Computed values

When BaZrSi2O7 [C2] is calculated with rigid-ion Morse (force field), the bulk modulus B_0 is 132 GPa.